InCu₂Se₂S (Cc), neutral sulfur antisite on the selenium site (next to 2 Cu and 2 In), periodic cell with 36 atoms / DFT-r2SCAN / density of states within about 0.4 eV of the Fermi level: 0.485 states/eV per atom
SbPTe3 (C2/m) / r2SCAN+D3(BJ) / density of states within about 0.4 eV of the Fermi level: 0.143 states/eV per atom
Cu₆TiGeSe₈ (I4̄m2), neutral selenium vacancy (next to 3 Cu and 1 Ti), periodic cell with 32 atoms / MS1 / density of states within about 0.4 eV of the Fermi level: 0.427 states/eV per atom
Zn₆Fe₆Hf (C2/m) / DFT-r2SCAN / density of states within about 0.4 eV of the Fermi level: 0.612 states/eV per atom / spin polarisation near the Fermi level: -34.85 % / largest spin moment on one atom: 2.683 μB
Au7AgGa2Sb2 (I4/mmm), neutral Au vacancy (10-fold site), 24-atom cell / HISS / density of states within about 0.4 eV of the Fermi level: 0.317 states/eV per atom
Ga₄Ba₃Si₂ (C2/m), neutral silicon vacancy, periodic cell with 27 atoms / DFT-HSE06 / density of states within about 0.4 eV of the Fermi level: 0.428 states/eV per atom
Zn₂Ca₂Sr (P4/mbm), substitutional cadmium on the calcium site, with 12.5% cadmium / DFT-PBEsol / density of states within about 0.4 eV of the Fermi level: 0.753 states/eV per atom
Zn₂RhY₃ (P4/mmm), neutral yttrium vacancy (8-fold site), periodic cell with 24 atoms / DFT (LDA) / density of states within about 0.4 eV of the Fermi level: 0.744 states/eV per atom
B20 NiSi (P213), Sn substituting for Ni, 1 in 16 / DFT-r2SCAN / density of states within about 0.4 eV of the Fermi level: 0.335 states/eV per atom
Y₄SrSe₅ (R3̄m) / DFT (LDA) / density of states within about 0.4 eV of the Fermi level: 0.424 states/eV per atom
In3Te4 (P-43m) / DFT-PBEsol / density of states within about 0.4 eV of the Fermi level: 0.468 states/eV per atom
Zn₈Cu₄Ag (C2/m), neutral interstitial hydrogen atom, periodic cell with 26 atoms / DFT (LDA) / density of states within about 0.4 eV of the Fermi level: 0.179 states/eV per atom
V₈N (P4₂/mnm) / HISS / density of states within about 0.4 eV of the Fermi level: 0.696 states/eV per atom
NiMgSi (Pnma), substitutional iron on the nickel site, 1 out of 8 / rMS-RPBEl / density of states within about 0.4 eV of the Fermi level: 0.360 states/eV per atom
B11 AuTi, substitutional rhodium on the gold site, 1 out of 16 / DFT (LDA) / density of states within about 0.4 eV of the Fermi level: 0.683 states/eV per atom
Ni₄Hf₃Si₄ (Immm), substitutional zirconium on the hafnium site (6-fold site), 1 out of 9 / DFT-r2SCAN / density of states within about 0.4 eV of the Fermi level: 0.346 states/eV per atom